DFT results

Ba5SiAt4 [I4/m] | r2SCAN+rVV10 | avg. Im ε_inter for λ from 800 to 2500 nm: 3.6
Ni6La2B [R-3m] | r2SCAN | avg. Im ε_inter for λ from 800 to 2500 nm: 34